First-principles data

Formula; Symmetry; System; Method; Result
tetragonal zircon BiVO4; -; +0.8% biaxial strain in the (001) plane; MACE-MPA-0 (machine-learned potential); "E(ε) − E(0) 0.935 meV per atom; avg. in-plane stress (+ = tension) 1.235 GPa"
Au5Cu; P4/mmm; -; DFT-PBEsol; average volume per atom 16.1 Å³ per atom
MgSc3O; Pm-3m; +3% shear strain between [110] and [001]; DFT-r2SCAN; "⟨dNN⟩ 2.418 Å; minimum first-shell coordination distance d_min of Sc 2.240 Å; longest center-to-vertex distance in the Sc coordination polyhedron 2.240 Å"
La2C; P4/mmm; -; DFT-PBEsol; "calculated density 6.390 g/cm3; ⟨dNN⟩ 2.620 Å; length of lattice vector a 3.821 Å; cell length c 5.159 Å; ⟨d⟩ from the C site to its 6 NNs 2.661 Å"